{"compound": "GeSi2O6", "space_group": "C2", "system": "under uniaxial strain of +1.2% in the [001] direction", "method": "DFT-PBE", "calculated minimum direct band gap [eV]": 4.904}